Computed values

1. Hf12Al3Sn in P4/mmm, neutral Hf vacancy (site 4 of 5), 32-atom cell: TM density of states N(E) averaged over approximately EF ± 0.4 eV 0.908 states/eV per atom
2. Cd₁₈SnSe₁₇ in #160: r2SCAN calculated maximum bandgap in the neighbourhood of the Fermi energy 0.234 eV, calculated E_gap (HOMO-LUMO) 0.000 eV
3. ordered GaAs₀.₅Sb₀.₅ in #31, (100) face, t_film = 4.2 Å: HSE06 surface energy γ 0.44 J m-2
4. ordered Mg₀.₅Zn₀.₅La in #123, (110) face, t_film = 5.3 Å: r2SCAN surface energy γ 0.83 J m-2